First-principles data

gaseous Zn(CH2Ph)Cl (name: (benzyl)chlorozinc) was studied in binary-encounter-Bethe (BEB) theory on G0W0 levels//ωB97X-D3(BJ) (remark: not checked against measurements), where its total ionisation cross section σ_ion for 70 eV electrons equals 22.9 Å², its total ionisation cross section σ_ion for 100 eV electrons equals 22.3 Å², its total ionisation cross section σ_ion for 200 eV electrons equals 18.0 Å², its total ionisation cross section σ_ion for 500 eV electrons equals 10.9 Å² and its total ionisation cross section σ_ion for 1000 eV electrons equals 6.71 Å².
gaseous dmap (name: 1-dimethylamino-2-propoxyl radical) was studied in binary-encounter-Bethe (BEB) theory on G0W0 levels//ωB97X-D3(BJ) (remark: not checked against measurements), where its total ionisation cross section σ_ion for 70 eV electrons equals 18.5 Å², its total ionisation cross section σ_ion for 100 eV electrons equals 18.1 Å², its total ionisation cross section σ_ion for 200 eV electrons equals 14.6 Å², its total ionisation cross section σ_ion for 500 eV electrons equals 8.62 Å² and its total ionisation cross section σ_ion for 1000 eV electrons equals 5.24 Å².
gaseous Mo(NtBu)F (name: (tert-butylimido)fluoromolybdenum) was studied in binary-encounter-Bethe (BEB) theory on G0W0 levels//ωB97X-D3(BJ) (remark: not checked against measurements), where its total ionisation cross section σ_ion for 70 eV electrons equals 20.2 Å², its total ionisation cross section σ_ion for 100 eV electrons equals 19.8 Å², its total ionisation cross section σ_ion for 200 eV electrons equals 16.0 Å², its total ionisation cross section σ_ion for 500 eV electrons equals 9.56 Å² and its total ionisation cross section σ_ion for 1000 eV electrons equals 5.83 Å².
Within binary-encounter-Bethe (BEB) theory on G0W0 levels//ωB97X-D3(BJ), gaseous SeCl(NMe2) (name: chloro(dimethylamido)selenium) (remark: not checked against measurements) is found to have a total ionisation cross section σ_ion for 70 eV electrons of 16.2 Å², a total ionisation cross section σ_ion for 100 eV electrons of 15.5 Å², a total ionisation cross section σ_ion for 200 eV electrons of 12.0 Å², a total ionisation cross section σ_ion for 500 eV electrons of 6.87 Å² and a total ionisation cross section σ_ion for 1000 eV electrons of 4.12 Å².
Within binary-encounter-Bethe (BEB) theory on G0W0 levels//ωB97X-D3(BJ), gaseous SiCl2(OSiH3) (name: dichloro(siloxo)silicon) (remark: not checked against measurements) is found to have a total ionisation cross section σ_ion for 70 eV electrons of 15.2 Å², a total ionisation cross section σ_ion for 100 eV electrons of 14.5 Å², a total ionisation cross section σ_ion for 200 eV electrons of 11.3 Å², a total ionisation cross section σ_ion for 500 eV electrons of 6.47 Å² and a total ionisation cross section σ_ion for 1000 eV electrons of 3.88 Å².
Within binary-encounter-Bethe (BEB) theory on G0W0 levels//ωB97X-D3(BJ), gaseous GeMe(OMe) (name: methoxo(methyl)germanium) (remark: not checked against measurements) is found to have a total ionisation cross section σ_ion for 70 eV electrons of 11.9 Å², a total ionisation cross section σ_ion for 100 eV electrons of 11.5 Å², a total ionisation cross section σ_ion for 200 eV electrons of 8.98 Å², a total ionisation cross section σ_ion for 500 eV electrons of 5.22 Å² and a total ionisation cross section σ_ion for 1000 eV electrons of 3.15 Å².
gaseous TiCl3(acac) (name: (acetylacetonato)trichlorotitanium) was studied in binary-encounter-Bethe (BEB) theory on G0W0 levels//ωB97X-D3(BJ) (remark: not checked against measurements), where its total ionisation cross section σ_ion for 70 eV electrons equals 29.1 Å², its total ionisation cross section σ_ion for 100 eV electrons equals 28.4 Å², its total ionisation cross section σ_ion for 200 eV electrons equals 22.7 Å², its total ionisation cross section σ_ion for 500 eV electrons equals 13.4 Å² and its total ionisation cross section σ_ion for 1000 eV electrons equals 8.13 Å².
gaseous LaOCl (name: chlorooxolanthanum) was studied in binary-encounter-Bethe (BEB) theory on G0W0 levels//ωB97X-D3(BJ) (remark: not checked against measurements), where its total ionisation cross section σ_ion for 70 eV electrons equals 12.2 Å², its total ionisation cross section σ_ion for 100 eV electrons equals 11.7 Å², its total ionisation cross section σ_ion for 200 eV electrons equals 9.08 Å², its total ionisation cross section σ_ion for 500 eV electrons equals 5.26 Å² and its total ionisation cross section σ_ion for 1000 eV electrons equals 3.16 Å².
Within binary-encounter-Bethe (BEB) theory on G0W0 levels//ωB97X-D3(BJ), gaseous Zn(CF3) (name: (trifluoromethyl)zinc) (remark: not checked against measurements) is found to have a total ionisation cross section σ_ion for 70 eV electrons of 7.98 Å², a total ionisation cross section σ_ion for 100 eV electrons of 8.45 Å², a total ionisation cross section σ_ion for 200 eV electrons of 7.81 Å², a total ionisation cross section σ_ion for 500 eV electrons of 5.36 Å² and a total ionisation cross section σ_ion for 1000 eV electrons of 3.50 Å².
Within binary-encounter-Bethe (BEB) theory on G0W0 levels//ωB97X-D3(BJ), gaseous As(SMe)3 (name: tris(methanethiolato)arsine) (remark: not checked against measurements) is found to have a total ionisation cross section σ_ion for 70 eV electrons of 26.3 Å², a total ionisation cross section σ_ion for 100 eV electrons of 24.6 Å², a total ionisation cross section σ_ion for 200 eV electrons of 18.5 Å², a total ionisation cross section σ_ion for 500 eV electrons of 10.3 Å² and a total ionisation cross section σ_ion for 1000 eV electrons of 6.15 Å².
Within binary-encounter-Bethe (BEB) theory on G0W0 levels//ωB97X-D3(BJ), gaseous MoPhF5 (name: pentafluoro(phenyl)molybdenum) (remark: not checked against measurements) is found to have a total ionisation cross section σ_ion for 70 eV electrons of 22.4 Å², a total ionisation cross section σ_ion for 100 eV electrons of 22.9 Å², a total ionisation cross section σ_ion for 200 eV electrons of 19.6 Å², a total ionisation cross section σ_ion for 500 eV electrons of 12.3 Å² and a total ionisation cross section σ_ion for 1000 eV electrons of 7.65 Å².
gaseous YCp2Br (name: bromobis(cyclopentadienyl)yttrium) was studied in binary-encounter-Bethe (BEB) theory on Hartree-Fock orbitals with an ωB97M-V threshold (remark: not checked against measurements), where its total ionisation cross section σ_ion for 70 eV electrons equals 29.1 Å², its total ionisation cross section σ_ion for 100 eV electrons equals 28.1 Å², its total ionisation cross section σ_ion for 200 eV electrons equals 22.0 Å², its total ionisation cross section σ_ion for 500 eV electrons equals 12.8 Å² and its total ionisation cross section σ_ion for 1000 eV electrons equals 7.70 Å².
gaseous TiF2Cl (name: chlorodifluorotitanium) was studied in binary-encounter-Bethe (BEB) theory on G0W0 levels//ωB97X-D3(BJ) (remark: not checked against measurements), where its total ionisation cross section σ_ion for 70 eV electrons equals 8.72 Å², its total ionisation cross section σ_ion for 100 eV electrons equals 8.88 Å², its total ionisation cross section σ_ion for 200 eV electrons equals 7.60 Å², its total ionisation cross section σ_ion for 500 eV electrons equals 4.77 Å² and its total ionisation cross section σ_ion for 1000 eV electrons equals 2.98 Å².
Within binary-encounter-Bethe (BEB) theory on G0W0 levels//ωB97X-D3(BJ), gaseous Zn(dmae)2 (name: bis(2-dimethylaminoethoxo)zinc) (remark: not checked against measurements) is found to have a total ionisation cross section σ_ion for 70 eV electrons of 33.0 Å², a total ionisation cross section σ_ion for 100 eV electrons of 33.1 Å², a total ionisation cross section σ_ion for 200 eV electrons of 27.8 Å², a total ionisation cross section σ_ion for 500 eV electrons of 17.2 Å² and a total ionisation cross section σ_ion for 1000 eV electrons of 10.7 Å².
Within binary-encounter-Bethe (BEB) theory on G0W0 levels//ωB97X-D3(BJ), gaseous CuI (name: copper monoiodide) (remark: not checked against measurements) is found to have a total ionisation cross section σ_ion for 70 eV electrons of 8.80 Å², a total ionisation cross section σ_ion for 100 eV electrons of 8.68 Å², a total ionisation cross section σ_ion for 200 eV electrons of 7.36 Å², a total ionisation cross section σ_ion for 500 eV electrons of 4.78 Å² and a total ionisation cross section σ_ion for 1000 eV electrons of 3.07 Å².
gaseous Ni(EtCp)(OH) (name: (ethylcyclopentadienyl)(hydroxo)nickel) was studied in binary-encounter-Bethe (BEB) theory on G0W0 levels//ωB97X-D3(BJ) (remark: not checked against measurements), where its total ionisation cross section σ_ion for 70 eV electrons equals 22.1 Å², its total ionisation cross section σ_ion for 100 eV electrons equals 22.2 Å², its total ionisation cross section σ_ion for 200 eV electrons equals 18.7 Å², its total ionisation cross section σ_ion for 500 eV electrons equals 11.6 Å² and its total ionisation cross section σ_ion for 1000 eV electrons equals 7.25 Å².
gaseous pyrrolidine was studied in binary-encounter-Bethe (BEB) theory on G0W0 levels//ωB97X-D3(BJ) (remark: not checked against measurements), where its total ionisation cross section σ_ion for 70 eV electrons equals 13.7 Å², its total ionisation cross section σ_ion for 100 eV electrons equals 13.3 Å², its total ionisation cross section σ_ion for 200 eV electrons equals 10.6 Å², its total ionisation cross section σ_ion for 500 eV electrons equals 6.18 Å² and its total ionisation cross section σ_ion for 1000 eV electrons equals 3.74 Å².
gaseous GaCl2(NC4H8) (name: dichloro(pyrrolidino)gallium) was studied in binary-encounter-Bethe (BEB) theory on G0W0 levels//ωB97X-D3(BJ) (remark: not checked against measurements), where its total ionisation cross section σ_ion for 70 eV electrons equals 22.2 Å², its total ionisation cross section σ_ion for 100 eV electrons equals 21.6 Å², its total ionisation cross section σ_ion for 200 eV electrons equals 17.3 Å², its total ionisation cross section σ_ion for 500 eV electrons equals 10.4 Å² and its total ionisation cross section σ_ion for 1000 eV electrons equals 6.37 Å².
gaseous BCl2(NEt2) (name: dichloro(diethylamino)borane) was studied in binary-encounter-Bethe (BEB) theory on G0W0 levels//ωB97X-D3(BJ) (remark: not checked against measurements), where its total ionisation cross section σ_ion for 70 eV electrons equals 22.2 Å², its total ionisation cross section σ_ion for 100 eV electrons equals 21.5 Å², its total ionisation cross section σ_ion for 200 eV electrons equals 16.9 Å², its total ionisation cross section σ_ion for 500 eV electrons equals 9.78 Å² and its total ionisation cross section σ_ion for 1000 eV electrons equals 5.90 Å².
Within binary-encounter-Bethe (BEB) theory on G0W0 levels//ωB97X-D3(BJ), gaseous Cr(CO)4(PF3) (name: tetracarbonyl(trifluorophosphine)chromium) (remark: not checked against measurements) is found to have a total ionisation cross section σ_ion for 70 eV electrons of 21.2 Å², a total ionisation cross section σ_ion for 100 eV electrons of 22.0 Å², a total ionisation cross section σ_ion for 200 eV electrons of 19.3 Å², a total ionisation cross section σ_ion for 500 eV electrons of 12.4 Å² and a total ionisation cross section σ_ion for 1000 eV electrons of 7.77 Å².
gaseous BMeCl (name: chloro(methyl)boron) was studied in binary-encounter-Bethe (BEB) theory on G0W0 levels//ωB97X-D3(BJ) (remark: not checked against measurements), where its total ionisation cross section σ_ion for 70 eV electrons equals 8.60 Å², its total ionisation cross section σ_ion for 100 eV electrons equals 8.22 Å², its total ionisation cross section σ_ion for 200 eV electrons equals 6.33 Å², its total ionisation cross section σ_ion for 500 eV electrons equals 3.62 Å² and its total ionisation cross section σ_ion for 1000 eV electrons equals 2.17 Å².
gaseous SnMe3(SMe) (name: (methanethiolato)trimethyltin) was studied in binary-encounter-Bethe (BEB) theory on G0W0 levels//ωB97X-D3(BJ) (remark: not checked against measurements), where its total ionisation cross section σ_ion for 70 eV electrons equals 21.5 Å², its total ionisation cross section σ_ion for 100 eV electrons equals 20.3 Å², its total ionisation cross section σ_ion for 200 eV electrons equals 15.4 Å², its total ionisation cross section σ_ion for 500 eV electrons equals 8.71 Å² and its total ionisation cross section σ_ion for 1000 eV electrons equals 5.20 Å².